Q: What does PBEsol give for the band of the Hf-N stretch of NH2 bonded to Hf (mixed with the rock of NH2 bonded to Hf and Si; one mode per cell) at the reacting site after the step N-HfCl3* + NH3 → N-HfCl2(NH2)* + HCl (earlier: HfCl4 binds at N-H and loses Cl as HCl) on β-Si3N4(0001) with 6.0 NH2 and 6.0 NH per nm² (1.5 nm² cell) (remark: not checked against measurements; the product may have lower forms; less sure, as it couples to atoms that were held; rough, from few k-points)?
A: The integrated IR absorption intensity per cell, summed over both in-plane polarisations is 200 km/mol.

Q: What does rev-vdW-DF2 give for an ordered monolayer of the sulfonic acid C6H6O3S (R-SO3H → RSO3* + ½ H2, R = phenyl) on bare Ni(111) (remark: not checked against measurements; a small difference, which magnifies errors)?
A: The grafting energy per additional molecule between grafting densities of 3.21 and 3.85 nm⁻² (negative = favourable) is -1.2 eV and the grafting energy per additional molecule between grafting densities of 3.85 and 4.81 nm⁻² (negative = favourable) is -1.2 eV.